DFT results

We ran PET-MAD-S 1.6 (machine-learned potential) on Bi substituting for Te in AuTeH in P-1 (1 in 12) (remark: doubtful: it includes the strain energy of another functional's geometry) and found that its ΔE_sub is 0.52 eV.